First-principles data

With SevenNet-l3i5+D3(BJ) (machine-learned potential), we obtain for InScN2 (P-4m2, tetragonal) (ε_biax = -1% in the (001) plane) an energy relative to the unstrained cell of 1.183 meV/atom and a mean in-plane stress, positive in tension of -1.284 GPa.

With PET-OMAD-S (machine-learned potential), we obtain for half-Heusler ZrCoBi (+1.5% strain applied along the [110] axis) an energy relative to the unstrained cell of 2.120 meV/atom and a uniaxial stress, positive in tension of 2.301 GPa.

Calculations on CsAuAgCl3 (Ama2, orthorhombic) (ε_biax = +1.2% in the (001) plane) with GGA-PBE yield an energy relative to the unstrained cell of 0.337 meV/atom and a mean in-plane stress, positive in tension of 0.126 GPa.

Calculations on Na2Sb2TeSe3 (Pm, monoclinic) (ε_biax = -3% in the (001) plane) with PET-OMat-S (machine-learned potential) yield an energy relative to the unstrained cell of 11.45 meV/atom and a mean in-plane stress, positive in tension of -2.218 GPa.

With MACE-MPA-0 (machine-learned potential), we obtain for TiSiC2 (R3m, rhombohedral) (+0.8% strain applied along the [11-20] axis) an energy relative to the unstrained cell of 0.350 meV/atom and a uniaxial stress, positive in tension of 1.205 GPa.

With PBE+D3(BJ), we obtain for GeF2 (germanium difluoride) (Pnma, orthorhombic) (+1.5% (001) biaxial strain, out-of-plane dimension fixed) an energy relative to the unstrained cell of 0.324 meV/atom and a mean in-plane stress, positive in tension of 0.606 GPa.

Calculations on InGaPAs (Pmm2, orthorhombic) (+2.4% strain applied along the [010] axis) with SevenNet-l3i5+D3(BJ) (machine-learned potential) yield an energy relative to the unstrained cell of 3.575 meV/atom and a uniaxial stress, positive in tension of 1.979 GPa.

Calculations on cubic BaZrO3 (Pm-3m) (-3% biaxial strain in the (001) plane) with GGA-PBE yield an energy relative to the unstrained cell of 31.51 meV/atom and a mean in-plane stress, positive in tension of -11.55 GPa.

With MACE-MPA-0+D3(BJ) (machine-learned potential), we obtain for Hf2SSe3 (P3m1, trigonal) (+2% (0001) biaxial strain, out-of-plane dimension fixed) an energy relative to the unstrained cell of 7.853 meV/atom and a mean in-plane stress, positive in tension of 2.575 GPa.

With PET-OMat-S (machine-learned potential), we obtain for Al3GaP4 (P-43m) (+1.6% biaxial strain in the (111) plane) an energy relative to the unstrained cell of 5.969 meV/atom and a mean in-plane stress, positive in tension of 2.788 GPa.

Calculations on Cu3As (tricopper arsenide) (I-43d, cubic) (-0.75% strain applied along the [001] axis) with PET-OMAD-S (machine-learned potential) yield an energy relative to the unstrained cell of 0.233 meV/atom and a uniaxial stress, positive in tension of -0.741 GPa.

Calculations on 3R-copper indium oxide (ε_biax = +0.75% in the (0001) plane) with GGA-PBE yield an energy relative to the unstrained cell of 0.853 meV/atom and a mean in-plane stress, positive in tension of 1.270 GPa.

Calculations on CdZn9 (Amm2, orthorhombic) (ε_biax = +1.5% in the (001) plane) with GGA-PBEsol (remark: doubtful) yield an energy relative to the unstrained cell of 2.089 meV/atom.

With PET-OMat-S (machine-learned potential), we obtain for Sn2GeSi (P-4m2, tetragonal) (-1.5% (001) biaxial strain, out-of-plane dimension fixed) an energy relative to the unstrained cell of 4.643 meV/atom and a mean in-plane stress, positive in tension of -1.769 GPa.

With GGA-PBEsol, we obtain for a free-standing 2D crystal of MoS2 (molybdenum disulfide) (-0.8% in-plane biaxial strain) an energy relative to the unstrained cell of 2.223 meV/atom and a mean in-plane stress, positive in tension of -1.444 N/m.

Calculations on 2H-aluminum phosphide (ε_biax = +2% in the (0001) plane) with GFN1-xTB (tight binding) yield an energy relative to the unstrained cell of 7.760 meV/atom and a mean in-plane stress, positive in tension of 2.775 GPa.